DFT results

| Formula | Space group | Case | Method | Remark | Lowest Γ-point phonon frequency excluding acoustic modes (imaginary reported as negative) [1/cm] |
|---|---|---|---|---|---|
| SnSe | I4/mmm | at 2 GPa | DFT (LDA) | - | 43.12 |
| cubic titanium monocarbide | - | +2% uniaxial strain along [111], other dimensions held | DFT-r2SCAN | - | 485.0 |
| KAuH₂ | R-3m | - | DFT (LDA) | doubtful: it relaxed to a cell whose proportions differ from the given one's by over 8% | 115.2 |
| MnFeB₂ | Amm2 | - | SevenNet-l3i5 (machine-learned potential) | - | 186.2 |